Calculated properties

Crystal; Space group; Case; Method; Result
Heusler Cu2MnSn; -; -; DFT (PBE); "ρ 8.23 g/cm³; signed distance to the hull of all other phases (positive above) 113 meV per atom; energy of cohesion 3.42 eV/atom; DOS at the Fermi level 0.36 per eV per atom"
CH2B2O2; I212121, No. 24; -; DFT (PBE); total magnetic moment per atom 0.00 μB/atom
K3NaPt2As4; Pc; -; r²SCAN+rVV10; "ρ 6.20 g/cm³; signed distance to the hull of all other phases (positive above) 36 meV per atom; energy of cohesion 3.41 eV/atom"
BaLaO2Br; Cmcm, No. 63; -; r²SCAN+D3; formation energy -3.19 eV/atom
calcium hydride bromide (CaHBr); P4/nmm, No. 129; -; derived from diffusion Monte Carlo on cohesion (with LDA's fixed nodes, against r²SCAN+rVV10); reduction in cohesive energy by diffusion Monte Carlo 0.12 eV/atom
Lu2MgO4; Fd-3m, No. 227; -; DFT (PBE); "ρ 7.50 g/cm³; signed distance to the hull of all other phases (positive above) 114 meV per atom; energy of cohesion 6.36 eV/atom"
CrCO3; C2/c, No. 15; double counting: following, kelvin: 600; PBEsol+DMFT at 600 K; "smaller of the magnetic-ion shares of the valence and conduction band edge states in DMFT, taken as 0 when no gap exists or a wide band sets it 68 %; site-averaged persistent magnetic moment μ_Cr in DMFT 3.9 Bohr magnetons"
Cs2ScAgC6; Amm2, No. 38; -; DFT (PBEsol); calculated minimum direct energy gap 1.96 eV
CuMnSeI; P3m1, No. 156; -; r²SCAN+rVV10; total magnetic moment per atom 0.00 μB/atom
CuMnO(PO4); C2/c, No. 15; -; r2SCAN meta-GGA; formation energy -1.90 eV/atom
SnReF6; Fm-3m; -; r2SCAN meta-GGA; formation energy -2.30 eV/atom
Ac2Ti2As2O3; I4/mmm, No. 139; -; PBEsol, fully quasi-harmonic; average linear CTE at 300 K from full quasi-harmonic PBEsol calculations 8.6 ppm/K